Q: What does DFT-r2SCAN give for a neutral fluorine vacancy (4-fold site) in FeAg3F7 (space group Cmmm) (33-atom supercell, referenced to the pure elements) (remark: not the ground state)?
A: The formation energy is 2.11 eV.